DFT results

Zn4FeScO7 (R3m)
functional: r²SCAN+U
largest atomic moment: 3.77 μB
magnetisation: 0.00 T
lead of parallel spins over the best other order: -229 meV per magnetic atom

Yb3O4Br (Cmcm)
functional: r²SCAN+rVV10
remark: the magnetic order is undecided
largest atomic moment: 0.95 μB
magnetisation: 0.27 T
lead of parallel spins over the best other order: 1 meV per magnetic atom

trirutile LiV2F6
functional: r²SCAN+rVV10
largest atomic moment: 1.90 μB
magnetisation: 0.59 T
size of the spin polarisation at Fermi level: 100 %
lead of parallel spins over the best other order: 13 meV per magnetic atom

U5Ge3 (P63/mcm)
functional: GGA-PBE
largest atomic moment: 1.84 μB
magnetisation: 0.26 T
size of the spin polarisation at Fermi level: 29 %

Fe2CoSi2 (C2/m)
functional: r²SCAN
largest atomic moment: 2.85 μB
magnetisation: 0.67 T
size of the spin polarisation at Fermi level: 90 %
lead of parallel spins over the best other order: 369.9 meV per magnetic atom

Na5Fe3O8 (P-1)
functional: r²SCAN+U
largest atomic moment: 3.98 μB
magnetisation: 0.00 T
lead of parallel spins over the best other order: -26 meV per magnetic atom

Fe3Pd (Pm-3n)
functional: GGA-PBE
largest atomic moment: 2.77 μB
magnetisation: 1.91 T
size of the spin polarisation at Fermi level: 72 %
lead of parallel spins over the best other order: 156 meV per magnetic atom

WN2Cl4 (I4/m)
functional: r²SCAN+U+rVV10
largest atomic moment: 0.81 μB

Hf3Ti2Ir3Cu (P63/mcm)
functional: r²SCAN
largest atomic moment: 0.36 μB
magnetisation: 0.00 T
size of the spin polarisation at Fermi level: 0.0 %
lead of parallel spins over the best other order: -1 meV per magnetic atom

K3FeTe2O9 (P-1)
functional: r²SCAN
largest atomic moment: 3.88 μB
magnetisation: 0.00 T
lead of parallel spins over the best other order: -8 meV per magnetic atom

Al6CrGeO11(OH)3 (P1)
functional: r²SCAN+U
largest atomic moment: 2.40 μB
magnetisation: 0.00 T
lead of parallel spins over the best other order: -1 meV per magnetic atom

MnCuSn (P63mc)
functional: r²SCAN
largest atomic moment: 4.08 μB
magnetisation: 0.89 T
size of the spin polarisation at Fermi level: 38 %
lead of parallel spins over the best other order: 81.6 meV per magnetic atom